DFT results

1. polar o-Hf₀.₅Zr₀.₅O₂ with 12.5% of the cations replaced by Tb and 3.12% of the O sites left vacant as compensation, zero stress, one Hf₁₄Zr₁₄Tb₄O₆₂ special quasirandom structure (SQS): r²SCAN+rVV10 mean net Bader charge of Tb 2.20 e, mean net Bader charge of Hf 2.72 e, mean net Bader charge of Zr 2.68 e, mean net Bader charge of O -1.36 e